{"formula": "chalcopyrite silver aluminium selenide", "sg": "I-42d, #122", "case": "indium at the silver position (In_Ag), 1-in-8 replacement", "experiment": "undoped AgAlSe2 (chalcopyrite, I-42d): band gap = 2.55 eV", "xc": "hybrid DFT (HSE06)", "theoretical largest energy gap near the Fermi level [eV]": 0.874, "theoretical HOMO-LUMO energy gap ΔEHL [eV]": 0.496}
{"formula": "Sn1 Ti5", "case": "(100) surface slab, ≈8 Å thick, Ti → Zr substitution at the outermost Ti sites", "xc": "hybrid DFT (HSE06)", "vacuum work function [eV]": 4.08}